Computed values

Task: estimate the r2SCAN meta-GGA result for an O atom (bonded to 2 In and 2 Zn; 3.62 Å from the defect) at interstitial H (charge -1; as a hydroxyl; nearest metals Zn at 2.6 Å, In at 2.8 Å, In at 2.8 Å, Zn at 2.9 Å and Zn at 3.1 Å) in amorphous InGaZnO4 of low density (4.75 g/cm³) (remark: such values missed their lab check; a learned potential made the glass; it may ionize in a larger cell; metals trap two of the electrons, and in HSE06 such forms are almost never as stable as charge +1).
Answer: electric quadrupole coupling constant C_Q of the O-17 nucleus 3.57 MHz and EFG tensor asymmetry 0.78